DFT results

crystal	symmetry	case	functional	result
MgPdF₆	Fm-3m	-	a fit to the RPA's screening (on r2SCAN's bands)	screening parameter 1.32 Å⁻¹
V₄AlSn	Cmmm	-	r2SCAN, from the Fermi surface	average Drude plasma frequency 2.09 eV
AgHg₂InSe₄	Cm	-	r2SCAN+rVV10	formation enthalpy -0.35 eV per atom
AgZn₂InTe₄	I-42m	temperature: 300	DFT (PBEsol)	lattice thermal conductivity κl parallel to c at T = 300 K from Boltzmann transport calculations with the PBEsol functional 4.17 W/m-K
RbSbS₃	P2₁	-	r2SCAN+rVV10	compression modulus 19 GPa
Fe₂Zn₃	I4/mmm	-	r2SCAN, from the optical spectrum	intraband plasma frequency 6.59 eV
SrRh2Ga2	Fddd	-	r2SCAN meta-GGA	V/N 20.4 Å³ per atom
tarbuttite (Zn₂(PO₄)(OH))	-	-	r2SCAN meta-GGA	calculated E_gap 3.99 eV
Cu₂InAlS₄	I-4	-	r2SCAN meta-GGA	calculated E_gap 1.18 eV
Ca₄SeS₃	Pm-3m	-	HSE06 hybrid DFT	V/N 23.9 Å³ per atom
AuPb3	I-42m	-	the Boltzmann equation for a metal (r2SCAN, scaled by Ziman's formula, with PBEsol's spin-orbit correction)	phonon contribution to the resistivity at 77 K from Ziman's formula with the r2SCAN functional and any spin-orbit coupling (SOC) correction 44.20 μΩ cm
ZnGeO₃ ilmenite	-	(0001)-oriented surface	r2SCAN meta-GGA	ionization potential (semilocal DFT) 6.71 eV; semilocal electron affinity χ = E_vac − EC 3.51 eV